DFT results

formula & space group & system & experiment & method & remark & result \\
\hline
HfCdO3 & No. 148 & under biaxial strain of +2.4% in the (10-10) plane & - & PET-OMAD-S (machine-learned potential) & - & energy relative to the unstrained cell 8.489 meV/atom; mean in-plane stress, positive in tension 4.300 GPa \\
NiO & R-3m & -0.75% uniaxial strain along [11-20] & - & GGA-PBEsol & - & mean transverse strain 0.281 % \\
SnTlI3 & No. 148 & - & - & rVV10 & - & lowest optical phonon at the zone centre (negative if imaginary) 17.01 cm⁻¹ \\
AgBaNaGeSe4 & No. 82 & cell parameters taken from NaBaAgSnSe4 & - & GGA-PBEsol & without LO-TO splitting & highest zone-center phonon frequency 258 cm-1 \\
ordered Mg0.5Zn0.5O & No. 187 & uniaxial ε_[1-100] = +2.4%, ε⊥ = 0 & - & LDA & - & energy relative to the unstrained cell 4.012 meV/atom; uniaxial stress, positive in tension 4.815 GPa \\
1T-MnSe2 & - & - & MnSe2 (pyrite, Pa-3): ordered moment 5 μB (for Mn) & LAK & - & density of states within about 0.2 eV of the Fermi level 0.259 states/eV per atom; mean Fermi velocity 4.308 10⁵ m/s; spin polarisation near the Fermi level 83.68 %; largest spin moment on one atom 3.479 μB \\
W2VHf & No. 216 & cell parameters taken from NbVW2 & - & r²SCAN & - & calculated band gap 0.00 eV \\
Al2BiLaO6 & No. 146 & - & - & WC & - & calculated band gap 3.33 eV \\
Zr2HfNbSe8 & C2/m & -1% biaxial strain in the (100) plane & - & r2SCAN+rVV10 & - & lattice constant a 12.36 Å; lattice constant b 7.327 Å; lattice constant c 8.820 Å; density 6.216 g/cm³; mean distance to the nearest neighbour 2.637 Å; shortest distance from Nb to its first shell of neighbours 2.617 Å \\
Al2InP2N & No. 156 & - & - & HSE & - & calculated smallest direct gap 0.787 eV; hole mass (harmonic mean over directions) 0.332 m_e \\
Au4Ti & No. 87 & - & - & AM05 & - & density of states within about 0.2 eV of the Fermi level 0.693 states/eV per atom \\
AlSc2YN4 & No. 166 & +1.6% biaxial (10-10) strain at constant perpendicular cell length & - & HSE & - & calculated band gap 1.22 eV \\
CrWO4 & No. 71 & - & - & optB88-vdW & doubtful: the cell's symmetry or starting geometry may have kept it from a lower structure & calculated band gap 0.00 eV \\
Ag2PbSiS3Se & No. 1 & - & - & r²SCAN & - & formation energy -0.52 eV/atom \\
Ba2Ca2Sb2O & I4/mmm & - & - & SCAN & - & volume 30.5 Å³/atom \\
Na2Rb2STe & No. 99 & - & - & GGA-PBEsol & - & bulk modulus 20 GPa \\
ordered Zn0.5Hg0.5Te & No. 156 & under biaxial strain of -1.5% in the (11-20) plane & - & r2SCAN+SOC & - & volume 31.3 Å³/atom \\
CuLuO2 & No. 194 & - & - & r²SCAN & - & formation energy -2.60 eV/atom \\
Ba2PtAu & Amm2 & - & - & BEEF-vdW & - & volume 33.1 Å³/atom \\
Cu3Al3Se4S2 & Cm & - & - & r²SCAN & - & mean distance from Se to its 4 nearest neighbours 2.432 Å; mean distance from S to its 4 nearest neighbours 2.292 Å \\
PtSn2S3Se3 & No. 8 & under biaxial strain of +2% in the (001) plane & - & LDA & doubtful: it relaxed to a cell whose proportions differ from the given one's by over 8% & volume 21.3 Å³/atom \\
CoRhLaCa & No. 38 & - & - & MACE-MPA-0 (machine-learned potential) & doubtful: it relaxed to a cell whose proportions differ from the given one's by over 8% & formation energy -0.28 eV/atom \\
MoGeAs & No. 129 & - & - & GGA-PBEsol & - & lowest optical phonon at the zone centre (negative if imaginary) 122.4 cm⁻¹ \\
Ti3NbCN3 & R3m & - & - & GGA-PBEsol & - & lattice constant a 3.019 Å; lattice constant c 29.66 Å; density 6.182 g/cm³; mean distance to the nearest neighbour 2.118 Å \\